crystal	space group	functional	shear modulus (Hill average) [GPa]	Young's modulus (Hill average) [GPa]	elastic constant C11 [GPa]	elastic constant C12 [GPa]	elastic constant C13 [GPa]	elastic constant C33 [GPa]
Ca4GeS5	I4	PET-MAD-S 1.6 (machine-learned potential)	34.95	85.72	113.1	24.46	17.30	125.3